DFT results

Mn2AlSi in P4/mmm, Sb substituting for Si, 1 in 8
functional: PBEsol+DMFT
largest lasting moment of a d shell in the paramagnet: 1.011 μB
largest instantaneous moment of a d shell: 2.115 μB

pyroxene-type FeGeO3, (001) facet, 10.0 Å thick
functional: r²SCAN+rVV10
remark: doubtful: it includes the strain energy of another functional's geometry
surface energy: 1.36 J/m2

InGa2AlAs4 in I-42m, No. 121
functional: SCAN0
calculated widest gap near the Fermi level: 2.022 eV
calculated gap between filled and empty levels: 2.022 eV

Co2AlSi2 in P-3m1, No. 164, Al-site Li (LiAl), x_Li = 25%
functional: r2SCAN
density of states within about 0.4 eV of the Fermi level: 0.452 states/eV per atom